Simulation summary

amorphous 1:3:6 indium-gallium-zinc oxide, O atom (bonded to 1 In, 1 Ga and 1 Zn; 2.68 Å from the defect) at an O vacancy (charge +2; the missing O was bonded to 1 Ga and 3 Zn; nearest metals Zn at 2.0 Å, Zn at 2.5 Å, Zn at 2.8 Å, Zn at 2.8 Å and Ga at 3.0 Å) by HSE06 on r2SCAN geometries (remark: such values missed their lab check; a learned potential made the glass; includes a lasting rearrangement of the glass) => ¹⁷O NMR quadrupolar coupling parameter C_Q 6.49 MHz
solid Ag3(C8H10F3N2)3 (C8H10F3N2 has SMILES CC(C)(C)c1cc(C(F)(F)F)[n-]n1), molecular crystal, SG P21/c, 4 f.u./primitive cell, disordered structure treated as ordered by rev-vdW-DF2 => ρ_calc 2.050 g/cm^3, lattice parameter along the unique axis 9.535 Å
the aqueous cleavage of the Si-Si bond of Si(OH)F-Si on an edge of a ten-atom cage cut from silicon and capped with H, as on a (100) face (a cluster model of silicon) by acid hydrolysis with H3O⁺, 3 further explicit waters, etchant at 1 mol/L, associative path by LC-ωPBE-D3(BJ)/SMD//B3LYP-D4 (remark: this method missed its lab check; in ωB97M-V/SMD it lies below a neighboring minimum, so is no barrier from that side; probably too high, as the hydronium must stay beside the bond) => G_rel of the 2nd TS (H transfer, 25 °C, reference: reactants at infinite separation) 94.4 kJ/mol, free energy of TS4 (2 hydrogen transfers) relative to the isolated reactants at 25 °C 124.2 kJ/mol
quartz-type germanium(IV) oxide, Si-on-Ge substitution neighboring a Si-on-Ge substitution (Si_Ge–Si_Ge), charge 0, C1 symmetry, local vibrational mode: the 4th highest of 16 by r²SCAN (remark: may lie within the host's longitudinal optical band) => fractional contribution to the mode's kinetic energy from the larger contributor of 2 oxygen atoms 1.62 Å from the defect's silicon 0.25, mode kinetic energy fraction on one of the two defect Si atoms 0.15, fraction of the mode's kinetic energy on an O atom 1.63 Å from the defect's Si (largest fraction among 4 such atoms) 0.13, mode kinetic energy fraction on O at 1.63 Å from the defect Si atom (2nd highest value among 4 such neighbors) 0.09, mode kinetic energy fraction on O at 1.63 Å from the defect Si atom (3rd highest value among 4 such neighbors) 0.08, proportion of the vibrational mode's kinetic energy carried by the other atom of the defect's Si pair 0.07
Ga2O3 in the amorphous phase, Ga atom (neighbours O at 1.82, 1.86, 1.86 and 1.87 Å; nearest metal Ga at 3.11 Å; 4.95 Å from the defect) at an O vacancy with one H 2.1 Å away (charge 0; as H on metal; the missing O was bonded to 3 Ga; the metals nearest to the vacant site are Ga at 1.1 Å, Ga at 1.8 Å, Ga at 3.0 Å, Ga at 3.5 Å and Ga at 3.7 Å) by r²SCAN (remark: a learned potential made the glass; this form is never the stable one in HSE06) => s-projected atomic spin population (PAW sphere) 0.001 electrons, p component of the local spin magnetization in the PAW sphere 0.001 electrons, d spin density integrated over the atom's PAW sphere 0.000 electrons
indium zinc oxide (amorphous, 1 In per 2 Zn), Zn atom (bonded to 5 O; to 4 O without the defect; 2.40 Å from the defect) at interstitial H (charge -1; as a hydroxyl; nearest metals Zn at 2.4 Å, Zn at 2.4 Å, Zn at 2.4 Å, Zn at 2.4 Å and In at 2.5 Å) by HSE06 on r2SCAN geometries (remark: such values missed their lab check; a learned potential made the glass; it may ionize in a larger cell; metals trap two of the electrons, and in HSE06 such forms are almost never as stable as charge +1) => C_Q(⁶⁷Zn) 16.7 MHz
dissociation of adsorbed HCl into adsorbed Cl and H on the Si-terminated Mo3Si(110) surface precovered with 8.9 C per nm², A = 1.35 nm² by harmonic transition-state theory on RPBE//rev-vdW-DF2 (remark: the surface itself rearranges; may include a further rebuilding of the surface) => log10(kf/s⁻¹) at 200 °C 8.7, log10(kf/s⁻¹) at 300 °C 9.3, log10(kf/s⁻¹) at 400 °C 9.7, log10 of the backward rate constant in site⁻¹ s⁻¹ at 300 °C and unit coverages -4.6
wurtzite aluminium nitride [P6_3mc], Y-on-Al substitution neighboring a Ti-on-Al substitution (Y_Al–Ti_Al), most stable configuration of each charge state by r²SCAN (remark: not checked against measurements) => lowest principal elastic dipole moment at charge -1 and EF = Ev (positive sign: defect expands the lattice) 7.1 eV, intermediate principal value of the elastic dipole tensor (positive = expansive) for charge state -1, Fermi level at the VBM 34.4 eV, largest principal elastic dipole component, q = -1, Fermi level referenced to and set at the VBM (positive sign for lattice dilation) 34.7 eV
hydrolytic cleavage of the silicon–oxygen bond of the low-k organosilicate model compound Si(CH3)(OH)2-OSiH3 by H3O⁺ in aqueous acid, associative pathway, 2 additional explicit waters, etchant concentration 1 mol/L by LC-ωPBE-D3(BJ)/SMD//B3LYP-D4 (remark: this method missed its lab check; probably too high, as the hydronium must stay beside the bond) => Gibbs energy change ΔG for forming the prereaction complex from the separated reactants at 25 °C 20.5 kJ/mol, G(TS1) − G(separated reactants) for Si–O bond formation with H transfer at 25 °C 83.8 kJ/mol, ΔGIM relative to the sum of the isolated reactants (adduct intermediate, T = 25 °C) 74.7 kJ/mol, relative Gibbs energy of TS2 (Si-O cleavage and H transfer, 25 °C, separated reactants = 0) 89.8 kJ/mol, free energy of the product complex with respect to the isolated reactants at 25 °C 50.2 kJ/mol
NH-terminated TiN(111) with NH at every N site of the next layer, reaction N-TiCl3* + N2H4 → N-TiCl2(NHNH2)* + HCl (co-reactant's ligand exchange; following N-H* + TiCl4 → N-TiCl3* + HCl; the grafted Ti is bonded to one N and two NH of the surface), surface supercell of 0.93 nm² by RPBE//r2SCAN+rVV10 (remark: not checked against measurements) => adsorption energy prior to reaction, negative for binding -0.37 eV, reaction energy after desorption of the gaseous product, relative to the separated reactants 0.81 eV, E_rxn at the most stable site found (separated products vs. separated reactants) 0.75 eV, reaction energy from separated reactants to adsorbed products, before desorption 0.97 eV, desorption energy of the gaseous product -0.16 eV
4-layer GaSe with stacking sequence AbbA-BccB-CaaC-BccB, stacking notation starts at the bottom, capitals mark anions by DFT-LDA (remark: not checked against measurements; the LDA lacks long-range dispersion) => binding energy per pair of adjacent layers 8.88 meV Å⁻²
AlH2Cp adsorbed on Al/Cu-terminated θ-CuAl2(101) by detailed balance with unit sticking on optB88-vdW//rev-vdW-DF2 (remark: the same calculation in rev-vdW-DF2 missed its lab check on binding energies) => common logarithm of the desorption rate coefficient k_des in s⁻¹ at 200 °C 1.6, common logarithm of the desorption rate coefficient k_des in s⁻¹ at 300 °C 4.3, common logarithm of the desorption rate coefficient k_des in s⁻¹ at 400 °C 6.2
tantalum(III) nitride [P-62m], Ag_i diffusion by r²SCAN => Bader charge of Ag in the lowest-energy configuration -0.75 e, local magnetic moment on Ag in the most stable configuration 0 μ_B, defect-induced volume change upon relaxation, lowest-energy state 21.2 Å3, d_min(Ag-N) in the lowest-energy configuration 2.14 Å, d_min(Ag-Ta) in the lowest-energy configuration 2.35 Å
pyridine adsorbate on a bare Ru(10-10) slab, adsorbed without dissociation, 1.09/nm² by vdW-DF2 => d_min(N_ads-Ru_surf) 2.18 Å
oxygen interstitial near the heterointerface of an amorphous HfO2 film on amorphous Al2O3, interface 2, 3.2 Å into a-HfO2, bonds to 1 Al + 1 Hf + 1 O (q = +2) and to 1 Al + 2 Hf (q = -2) by HSE (remark: one site in one model; a metastable level; its depth differs with its charge; this method missed its lab check) => (-1/-2) charge transition level above the VBM of amorphous HfO2 1.31 eV, energy from the -1/-2 transition level up to the amorphous HfO2 CBM 4.24 eV, (-1/-2) charge transition level above the VBM of amorphous Al2O3 1.06 eV, energy from the -1/-2 transition level up to the amorphous Al2O3 CBM 4.38 eV
cobalt disilicide [Fm-3m], V_Si–F complex by PBEsol on rescaled r2SCAN geometries (remark: not checked against measurements) => common logarithm of the vacancy content per matrix atom that puts half of the F in F–vacancy complexes at 100 °C -15.2, common logarithm of the vacancy content per matrix atom that puts half of the F in F–vacancy complexes at 400 °C -8.2, common logarithm of the vacancy content per matrix atom that puts half of the F in F–vacancy complexes at 800 °C -4.9